| formula | case | method | remark | result |
|---|---|---|---|---|
| bare W(110) | TaCl5 adsorbed on a full inhibitor layer of butanethiol (bound by BuSH → C4H9S* + ½ H2; 6.1 per nm²), less one molecule per cell,, 1.48 nm² cell | rev-vdW-DF2//r2SCAN+rVV10 | not checked against measurements; it binds more strongly between the inhibitors; the adsorbed precursor is ionized, so this holds only at about one per cell; the reference layer relaxed to a lower form | molecular adsorption energy, E(surface + molecule) − E(surface) − E(molecule) -0.86 eV |
| H-capped germanium (100)-(2×1) surface, one H on each atom of the dimers | tetrakis(dimethylamido)hafnium adsorbed, lateral cell area 1.28 nm², under 10 Pa of gas | transition-state theory on r2SCAN+rVV10 | not checked against measurements | log10 of the fractional coverage of physisorbed or chemisorbed intact molecules in equilibrium with the gas at 250 °C, not counting reactions -9.1 |
| bare Ru(0001) | reaction C8H17S* + H2O → OctSH + OH* at a full inhibitor layer of 1-octanethiol (bound by OctSH → C8H17S* + ½ H2; 5.7 per nm²), 1.57 nm² cell, gas at 10 Pa | transition-state theory on optB88-vdW//r2SCAN+rVV10 | r2SCAN+rVV10 missed its lab check on layers' densities and losses; the loss may only thin the layer | log10 of net reaction events per site per second at 150 °C, disregarding competing reactions -25.3; log10 of net reaction events per site per second at 250 °C, disregarding competing reactions -18.8; log10 of net reaction events per site per second at 350 °C, disregarding competing reactions -14.4; log10 of net reaction events per site per second at 450 °C, disregarding competing reactions -11.2 |
| pristine (100) surface of TiN | reaction [C6H5O]* + Ru(tmm)(CO)3 → [C6H5O]Ru(tmm)(CO)2* + CO (Ru(tmm)(CO)3 = tricarbonyl(trimethylenemethane)ruthenium) at a full inhibitor layer of phenol (bound by phenol → C6H5O* + ½ H2; 5.6 per nm²), lateral cell area 1.78 nm², under 10 Pa of gas | transition-state theory on optB88-vdW//r2SCAN+rVV10 | not checked against measurements; from a constrained structure, not a true saddle; other bonds change too; the final products' energy is unknown; with estimated vibrations | log10 of net reaction events per site per second at 150 °C, disregarding competing reactions -137.4; log10 of net reaction events per site per second at 250 °C, disregarding competing reactions -111.6; log10 of net reaction events per site per second at 350 °C, disregarding competing reactions -94.0 |
| β-Si3N4(0001) with 6.0 × 10¹⁴ cm⁻² OH and 6.0 × 10¹⁴ cm⁻² NH | reaction O-[C4H12NSi]* + MoCl5 → O-MoCl4* + [C4H12NSi]Cl at a full inhibitor layer of bis(dimethylamino)dimethylsilane (bound by SiMe2(NMe2)2 + H* → SiC4H12N* + C2H7N; 2.0 per nm²), lateral cell area 1.50 nm², under 10 Pa of gas | transition-state theory on optB88-vdW//r2SCAN+rVV10 | not checked against measurements; an unconfirmed saddle; the slab has a lower form; with estimated vibrations | log10 of the rate constant from the adsorbed state in s⁻¹ at 400 °C -14.8 |
| hydroxylated monoclinic ZrO2(-111) with 4.5 bridging OH nm⁻² | MoCl5 adsorbed on a full inhibitor layer of butylphosphonic acid (bound by BuPO3H2 + OH* → PC4H10O3* + H2O; 4.5 per nm²), 1.33 nm² periodic slab model | r2SCAN+rVV10 | the reference layer relaxed to a lower form | closest approach of the molecule's Cl to any inhibitor H atom 2.80 Å; height of the precursor Mo atom above the topmost heavy atom of the undisturbed layer 0.5 Å |
| bare Mo(110) | reaction C3H9Si* → CH3* + C2H6Si* at a full inhibitor layer of (diethylamino)trimethylsilane (bound by SiMe3(NEt2) → C4H10N* + SiC3H9*; 1.3 per nm²), 1.54 nm² cell | transition-state theory on optB88-vdW//r2SCAN+rVV10 | r2SCAN+rVV10 missed its lab check on layers' densities and losses; the products may lie far above their lowest places; with estimated vibrations | log10(k_−1/s⁻¹) for the reverse step at 250 °C 9.1 |
| a-Al2O3 with a surface OH coverage of 7.2 per nm² | (cyclopentadienyl)indium adsorbed on a full inhibitor layer of (dimethylamino)trimethylsilane (bound by SiMe3(NMe2) + H* → SiC3H9* + C2H7N; 2.7 per nm²), less one molecule per cell,, lateral cell area 1.11 nm², under 10 Pa of gas | transition-state theory on optB88-vdW//r2SCAN+rVV10 | not checked against measurements; one patch of a glass that a learned potential made; the slab has a lower form; with estimated vibrations | log10 of the fractional coverage of physisorbed or chemisorbed intact molecules in equilibrium with the gas at 250 °C, not counting reactions -3.0 |
| amorphous HfO2 with 6.7 × 10¹⁴ F atoms/cm² | tricarbonyl(trimethylenemethane)ruthenium adsorbed on a full inhibitor layer of aniline (bound by aniline → aniline*; 3.3 per nm²), 1.19 nm² periodic slab model | rev-vdW-DF2//r2SCAN+rVV10 | not checked against measurements; one patch of a glass that a learned potential made; the slab has a lower form | molecular adsorption energy, E(surface + molecule) − E(surface) − E(molecule) -0.52 eV |
| a-SiO2 with a surface OH coverage of 4.1 per nm² | reaction O-H* + NiCp2 → O-Ni(C5H5)* + CpH (NiCp2 = bis(cyclopentadienyl)nickel), 1.45 nm² periodic slab model | rev-vdW-DF2//r2SCAN+rVV10 | r2SCAN+rVV10 missed its lab check on barriers; one patch of a glass that a learned potential made; the adsorbed and transition states count from slightly different forms of the surface; the reference surface relaxed to a lower form; the slab has a lower form | reaction barrier from the adsorbed state 1.05 eV |
| bare tetragonal W2N(001), of the β-Mo2N type | MoO2Cl2 adsorbed on a full inhibitor layer of (dimethylamino)trimethylsilane (bound by SiMe3(NMe2) → SiC5H14N* + ½ H2; 2.0 per nm²), less one molecule per cell,, 1.46 nm² cell | transition-state theory on r2SCAN+rVV10 | not checked against measurements; a better pose may have been missed; its electronic state is in doubt; the slab has a lower form; with estimated vibrations | Ea(molecular desorption, 400 °C) in the Arrhenius rate law 6.00 eV; log10 A (s⁻¹), molecular desorption, 400 °C 19.4; lg(k_des/s⁻¹), molecular desorption, T = 250 °C -38.4; lg(k_des/s⁻¹), molecular desorption, T = 400 °C -25.5; lg(k_des/s⁻¹), molecular desorption, T = 550 °C -17.3 |
| clean distorted cubic-phase TaN(100) | reaction C2H3O2* → CH3* + CO2 at a full inhibitor layer of acetic acid (bound by AcOH → C2H3O2* + ½ H2; 5.2 per nm²), 1.54 nm² periodic slab model | transition-state theory on optB88-vdW//r2SCAN+rVV10 | r2SCAN+rVV10 missed its lab check on layers' densities and losses; a structure isn't fully relaxed; the ideal slab's distortion is peculiar to this cell; with estimated vibrations | kB T² d ln k_des/dT for the gaseous product at 250 °C 0.66 eV; base-10 logarithm of the product desorption rate constant in s⁻¹ at 250 °C 9.5 |
| Si(100)-(2×1), with one H on each dimer atom | reaction MoO2(acac)2 → MoC10H14O5* + O* (MoO2(acac)2 = bis(acetylacetonato)dioxomolybdenum), 2.36 nm² cell | r2SCAN+rVV10 | - | O-Si distance at the transition state (a bond that the reaction forms, shorter of two) 1.76 Å; O-Si distance at the transition state (a bond that the reaction forms, longer of two) 2.74 Å; Si-Si distance at the transition state, for a bond that the reaction breaks 2.65 Å; lower bound on the saddle-point imaginary frequency 155 1/cm; zero-point energy difference between the transition state and the separated reactants 0.00 eV |
| clean cobalt (0001) surface | reaction [C4H10O3P]* + Ru(tmm)(CO)3 → [C4H10O3P]Ru(tmm)(CO)2* + CO (Ru(tmm)(CO)3 = tricarbonyl(trimethylenemethane)ruthenium) at a full inhibitor layer of butylphosphonic acid (bound by BuPO3H2 → PC4H10O3* + ½ H2; 5.4 per nm²), lateral cell area 1.47 nm², under 10 Pa of gas | transition-state theory on r2SCAN+rVV10 | not checked against measurements; a structure isn't fully relaxed; from a constrained structure, not a true saddle; with estimated vibrations | log10 of the first-order pre-exponential factor for reaction of the adsorbed species in s⁻¹ at 250 °C 12.5; log10 of the rate constant from the adsorbed state in s⁻¹ at 250 °C -49.4 |
| clean copper (111) surface | SiH3(NSi2H6) adsorbed on a full inhibitor layer of aniline (bound by aniline → C6H6N* + ½ H2; 5.4 per nm²), less one molecule per cell,, 1.48 nm² periodic slab model | r2SCAN+rVV10 | - | closest approach of the molecule's Si to any inhibitor H atom 3.01 Å; height of the precursor Si atom above the topmost heavy atom of the undisturbed layer 2.9 Å; Q_Bader(adsorbate) 0.00 e |
| a-MoO3 with 4.1 OH/nm² (Mo native oxide model) | reaction Ru(EtCp)2 → C14H17Ru* + H* (by C-H scission, and then H2O leaves to the gas; Ru(EtCp)2 = bis(ethylcyclopentadienyl)ruthenium) at a full inhibitor layer of butanethiol (bound by BuSH + OH* → C4H9S* + H2O; 4.1 per nm²), less one molecule per cell,, 1.46 nm² periodic slab model | r2SCAN+rVV10 | one patch of a glass that a learned potential made | partial charge of the reacting C atom at the transition state from Bader analysis 0.65 e; partial charge of the reacting H atom at the transition state from Bader analysis 0.31 e |